Calculated properties

Task: estimate the r2SCAN meta-GGA result for thorium disilicide (#141).
Answer: total DOS at the Fermi energy calculated with SOC 0.69 per eV per atom

Q: What does r2SCAN meta-GGA give for Hf3Zr3In2 (Pmmm)?
A: The total DOS at the Fermi energy calculated with SOC is 0.74 per eV per atom.